Simulation summary

diamond cubic Si, vacancy complexed with a selenium substitutional (V_Si–Se_Si), charge +1, spin 1/2, about Cs symmetry, nucleus: Se with 3 Si at 2.43 to 2.44 Å, part of the defect, 3.9 Å from the atom with the most spin
functional: HSE06
N↑ − N↓ in the atom's Voronoi cell: 0.009 electrons
spin-up minus spin-down s occupation in the atom's PAW sphere: 0.001 electrons
PAW-sphere p spin population of the atom: 0.001 electrons
integrated d spin density inside the atomic PAW sphere: 0.001 electrons

polar orthorhombic HfO2 (space group #29), interstitial oxygen complexed with the hydrogen interstitial (O_i–H_i), charge 0, spin 1/2, about C1 symmetry, nucleus: Hf with 8 O at 2.09 to 2.58 Å, 2.12 Å from the atom with the most spin
functional: r²SCAN on HSE06 geometries
remark: this charge is never the stable one; the electron may be partly the host's own
N↑ − N↓ in the atom's Voronoi cell: -0.001 electrons

alpha-quartz SiO2, silicon-site boron (B_Si), charge 0, spin 1/2, about C1 symmetry, nucleus: Si with 4 O at 1.61 to 1.62 Å, 3.54 Å from the atom with the most spin
functional: DD-PBE0 on HSE06 geometries
N↑ − N↓ in the atom's Voronoi cell: 0.000 electrons

4H-SiC, interstitial carbon (C_i), 4H polytype, charge +1, spin 1/2, about C1 symmetry, nucleus: Si with 4 C at 1.83 to 1.87 Å, 1.83 Å from the atom with the most spin
functional: r²SCAN on HSE06 geometries
N↑ − N↓ in the atom's Voronoi cell: 0.013 electrons

diamond (C), fluorine substitutional (F_C), charge -1, spin 1, about C3v symmetry, nucleus: F with 1 C at 1.33 Å, part of the defect, 2.02 Å from the atom with the most spin
functional: HSE06
N↑ − N↓ in the atom's Voronoi cell: 0.128 electrons
spin-up minus spin-down s occupation in the atom's PAW sphere: -0.001 electrons
PAW-sphere p spin population of the atom: 0.101 electrons